B2GP-PLYP-D3(BJ)//ωB97X-D3(BJ) predicts that gaseous SnH(NH2)3 (name: triamidohydridotin) (remark: not checked against measurements; the ion is at best metastable) has an EA_ad of -0.13 eV and a vertical detachment energy (VDE) of the anion of 1.32 eV. PBE0-D3(BJ)//ωB97X-D3(BJ) predicts that gaseous ZrH2Cl (name: chlorodihydridozirconium) (remark: not checked against measurements; a structure keeps a stray imaginary mode; a ground state's spin is unsure) has an EA_ad of 1.11 eV. ωB97M-V//ωB97X-D3(BJ) predicts that gaseous CuO (name: copper monoxide) (remark: not checked against measurements; unsure, as CCSD(T) disagrees) has an EA_ad of 1.38 eV and a vertical detachment energy (VDE) of the anion of 1.40 eV. r²SCAN-D4//ωB97X-D3(BJ) gives gaseous SnMe3(NMe2) (name: (dimethylamido)trimethyltin) (remark: not checked against measurements; the ion is at best metastable) an EA_ad of -0.23 eV and a vertical detachment energy (VDE) of the anion of 0.97 eV. B2GP-PLYP-D3(BJ)//ωB97X-D3(BJ) predicts that gaseous CH2FO (name: fluoromethoxy radical) has an EA_ad of 2.52 eV. r²SCAN-D4//ωB97X-D3(BJ) predicts that gaseous Si(nPr)F2 (name: difluoro(propyl)silicon) (remark: this method's mean absolute error is over its lab check's limit) has an EA_ad of 1.44 eV. ωB97M-V//ωB97X-D3(BJ) predicts that gaseous Re(NH2) (name: amidorhenium) (remark: not checked against measurements; a structure keeps a stray imaginary mode) has an EA_ad of 0.67 eV. B2GP-PLYP-D3(BJ)//ωB97X-D3(BJ) gives gaseous RuBr4 (name: ruthenium tetrabromide) (remark: not checked against measurements; a ground state's spin is unsure) an EA_ad of 3.52 eV and a vertical detachment energy (VDE) of the anion of 4.27 eV. ωB97M-V//ωB97X-D3(BJ) gives gaseous ZnMe(NH3) (name: ammine(methyl)zinc) (remark: not checked against measurements) an adiabatic electron affinity (optimised anion fragmented but still loosely held together) of 0.78 eV. ωB97M-V//ωB97X-D3(BJ) predicts that gaseous YFCl (name: chlorofluoroyttrium) (remark: not checked against measurements) has an EA_ad of 1.34 eV. PBE0-D3(BJ)//ωB97X-D3(BJ) gives gaseous Zn(tBu)2 (name: bis(tert-butyl)zinc) (remark: not checked against measurements; the ion is at best metastable) an EA_ad of -0.17 eV and a vertical detachment energy (VDE) of the anion of 0.46 eV. ωB97M-V//ωB97X-D3(BJ) predicts that gaseous (CH3)2NCHC(CH3)2OH (remark: not checked against measurements) has an EA_ad of 0.21 eV. B2GP-PLYP-D3(BJ)//ωB97X-D3(BJ) predicts that gaseous SeCl (name: selenium monochloride) has an EA_ad of 2.37 eV. CCSD(T)//ωB97X-D3(BJ) gives gaseous InMe(NH3) (name: ammine(methyl)indium) (remark: not checked against measurements; the ion is at best metastable; a dipole-bound anion wouldn't show in this basis) an adiabatic electron affinity (optimised anion fragmented but still loosely held together) of -0.04 eV. ωB97M-V//ωB97X-D3(BJ) predicts that gaseous GaCl(OCH2CF3) (name: chloro(2,2,2-trifluoroethoxo)gallium) (remark: not checked against measurements) has an EA_ad of 3.18 eV. B2GP-PLYP-D3(BJ)//ωB97X-D3(BJ) gives gaseous NbF2Cl2 (name: dichlorodifluoroniobium) (remark: not checked against measurements; a ground state's spin is unsure) an EA_ad of 1.89 eV and a vertical detachment energy (VDE) of the anion of 2.49 eV. ωB97M-V//ωB97X-D3(BJ) gives gaseous SiH(py) (name: hydrido(pyridine)silicon) (remark: not checked against measurements; spin-contaminated) an EA_ad of 0.73 eV. r²SCAN-D4//ωB97X-D3(BJ) predicts that gaseous AlMe2(CH2SiMe3) (name: dimethyl(trimethylsilylmethyl)aluminium) (remark: not checked against measurements; the ion is at best metastable) has an EA_ad of 0.18 eV and a vertical detachment energy (VDE) of the anion of 0.89 eV. B2GP-PLYP-D3(BJ)//ωB97X-D3(BJ) gives gaseous CO2 (name: carbon dioxide) (remark: not checked against measurements; the ion is at best metastable) an EA_ad of -0.57 eV and a vertical detachment energy (VDE) of the anion of 1.00 eV. ωB97M-V//ωB97X-D3(BJ) gives gaseous MoF (name: molybdenum monofluoride) (remark: not checked against measurements; a ground state's spin is unsure) an EA_ad of 0.88 eV and a vertical detachment energy (VDE) of the anion of 0.89 eV. PBE0-D3(BJ)//ωB97X-D3(BJ) gives gaseous ZnEt2(thf) (name: diethyl(tetrahydrofuran)zinc) (remark: not checked against measurements; the ion is at best metastable; a dipole-bound anion wouldn't show in this basis) an adiabatic electron affinity (optimised anion fragmented but still loosely held together) of -0.41 eV. PBE0-D3(BJ)//ωB97X-D3(BJ) gives gaseous C2F3 (name: trifluorovinyl radical) (remark: this method's mean absolute error is over its lab check's limit) an EA_ad of 2.12 eV. ωB97M-V//ωB97X-D3(BJ) gives gaseous Mg(NCO) (name: (isocyanato)magnesium) (remark: not checked against measurements) an EA_ad of 1.69 eV. r²SCAN-D4//ωB97X-D3(BJ) gives gaseous IrMe(CO) (name: carbonyl(methyl)iridium) (remark: not checked against measurements; includes a large, rough spin-orbit shift) an EA_ad of 2.06 eV.